Calculated properties

Formula & Case & Method & Lowest optical phonon frequency at Γ (imaginary shown as negative) [cm⁻¹] & Isotropic average of the lattice thermal conductivity tensor at room temperature [W/(m K)] & Lattice thermal conductivity κ_⊥ (normal to c) at room temperature [W/(m K)] & c-axis lattice thermal conductivity at room temperature [W/(m K)] & Directionally averaged lattice thermal conductivity at room temperature without isotope scattering [W/(m K)] \\
\hline
chalcopyrite GaAlN2 & biaxial ε_∥ = -0.75%, (001) plane & DFT-r2SCAN & 217.6 & 102.8 & 100.3 & 107.9 & 108.6 \\